Relaxed structures from a DFT study of a free-standing 3.06 nm thick (100) film of RuSi (Pm-3m); 21 atomic layers, both faces Si-terminated

They can include metastable forms, forms that only their symmetry keeps from distorting, and reference structures, such as a clean host or a free molecule. Many lattices were held, and may come from another functional.

A film (10 Ru and 11 Si atoms), relaxed in PBEsol:
21
Lattice="2.9158 0 0 0 2.9158 0 0 0 44.2" pbc="T T F"
Si 1.458 1.458 7.482
Ru 0 0 9.026
Si 1.458 1.458 10.41
Ru 0 0 11.923
Si 1.458 1.458 13.348
Ru 0 0 14.824
Si 1.458 1.458 16.265
Ru 0 0 17.734
Si 1.458 1.458 19.183
Ru 0 0 20.643
Si 1.458 1.458 22.1
Ru 0 0 23.557
Si 1.458 1.458 25.017
Ru 0 0 26.466
Si 1.458 1.458 27.935
Ru 0 0 29.376
Si 1.458 1.458 30.852
Ru 0 0 32.277
Si 1.458 1.458 33.79
Ru 0 0 35.174
Si 1.458 1.458 36.718

A film (10 Ru and 11 Si atoms), relaxed in r2SCAN:
21
Lattice="2.9158 0 0 0 2.9158 0 0 0 44.2" pbc="T T F"
Si 1.458 1.458 7.442
Ru 0 0 9.007
Si 1.458 1.458 10.388
Ru 0 0 11.911
Si 1.458 1.458 13.333
Ru 0 0 14.819
Si 1.458 1.458 16.255
Ru 0 0 17.732
Si 1.458 1.458 19.179
Ru 0 0 20.643
Si 1.458 1.458 22.1
Ru 0 0 23.557
Si 1.458 1.458 25.021
Ru 0 0 26.468
Si 1.458 1.458 27.945
Ru 0 0 29.381
Si 1.458 1.458 30.867
Ru 0 0 32.289
Si 1.458 1.458 33.812
Ru 0 0 35.193
Si 1.458 1.458 36.758
